Computed values

With HSE, we obtain for B1 C2 Mg2 in I4/mmm (remark: without LO-TO splitting) a maximum zone-center phonon frequency (no LO-TO splitting) of 1491 cm-1.